Calculated properties

| Crystal | Space group | System | Theory | Theoretical Kane parameter Ep for the transition across the lowest direct bandgap [eV] |
|---|---|---|---|---|
| Ba2YGaTe5 | Cmc21 | gap: G0W0, wavelength: 589, thickness: 500 | DFT (r2SCAN) | 0.37 |
| TiMoO₄F₂ | #11 | gap: HSE06, wavelength: 589, thickness: 500 | r²SCAN+rVV10 | 0.75 |
| Ba₃P₂F₄ | #21 | gap: HSE06, wavelength: 589, thickness: 500 | DFT (r2SCAN) | 0.54 |
| MgZnScAlS₅ | #156 | gap: HSE06, wavelength: 589, thickness: 500 | DFT (r2SCAN) | 0.01 |